First-principles data

Task: estimate the PBE0@PBE result for the (110) surface plane of NaCl-type barium sulfide (6.8 Å thick).
Answer: valence band maximum below the vacuum level 4.5 eV
Measurements on BaS (cubic, Fm-3m) find an ionisation energy of 4.9 eV (298 K, photoelectric threshold).